Computed values

Compound & Symmetry & Case & Theory & Remark & Result \\
\hline
rhombohedral double perovskite Ba$_{2}$BiTaO$_{6}$ & - & electrons as charge carriers & r2SCAN + SOC & - & thermopower S with 1e+18 carriers/cm³ at 300 K -514 uV/K; thermopower S with 1e+19 carriers/cm³ at 300 K -318 uV/K; thermopower S with 1e+20 carriers/cm³ at 300 K -146 uV/K; thermopower S with 1e+21 carriers/cm³ at 300 K -50 uV/K \\
monoclinic K$_{3}$YF$_{6}$ (potassium yttrium fluoride) & P2$_{1}$/c & electrons as charge carriers & r2SCAN + SOC & - & thermopower S with 1e+18 carriers/cm³ at 300 K -424 uV/K; thermopower S with 1e+19 carriers/cm³ at 300 K -232 uV/K; thermopower S with 1e+20 carriers/cm³ at 300 K -78 uV/K \\
Sr3CaO4 & Pm-3m & electrons & HSE06 + SOC & - & thermopower S with 1e+18 carriers/cm³ at 300 K -521 uV/K; thermopower S with 1e+19 carriers/cm³ at 300 K -325 uV/K; thermopower S with 1e+20 carriers/cm³ at 300 K -144 uV/K; thermopower S with 1e+21 carriers/cm³ at 300 K -36 uV/K \\
orthorhombic Cs$_{2}$LiVO$_{4}$ (cesium lithium vanadium oxide) & Cmc2$_{1}$ & electrons as charge carriers & r2SCAN + SOC & The electrons are so heavy that they may hop rather than move in bands, which the calculation assumes & thermopower S with 1e+18 carriers/cm³ at 300 K -745 uV/K; thermopower S with 1e+19 carriers/cm³ at 300 K -546 uV/K; thermopower S with 1e+20 carriers/cm³ at 300 K -349 uV/K; thermopower S with 1e+21 carriers/cm³ at 300 K -159 uV/K \\
half-Heusler ThPtSn & - & electrons as charge carriers & HSE06 + SOC & - & thermopower S with 1e+18 carriers/cm³ at 300 K -565 uV/K; thermopower S with 1e+19 carriers/cm³ at 300 K -368 uV/K; thermopower S with 1e+20 carriers/cm³ at 300 K -184 uV/K; thermopower S with 1e+21 carriers/cm³ at 300 K -55 uV/K \\
KAg2SbS4 & I-42m & electrons & HSE06 + SOC & - & thermopower S with 1e+18 carriers/cm³ at 300 K -327 uV/K; thermopower S with 1e+19 carriers/cm³ at 300 K -147 uV/K; thermopower S with 1e+20 carriers/cm³ at 300 K -40 uV/K \\
monoclinic LiBeN (lithium beryllium nitride) & P2$_{1}$/c & electrons as charge carriers & r2SCAN + SOC & - & thermopower S with 1e+18 carriers/cm³ at 300 K -429 uV/K; thermopower S with 1e+19 carriers/cm³ at 300 K -236 uV/K; thermopower S with 1e+20 carriers/cm³ at 300 K -81 uV/K \\
orthorhombic Ag$_{2}$GeS$_{3}$ & Imm2 & electrons as charge carriers & HSE06 + SOC & - & thermopower S with 1e+18 carriers/cm³ at 300 K -292 uV/K; thermopower S with 1e+19 carriers/cm³ at 300 K -122 uV/K; thermopower S with 1e+20 carriers/cm³ at 300 K -46 uV/K \\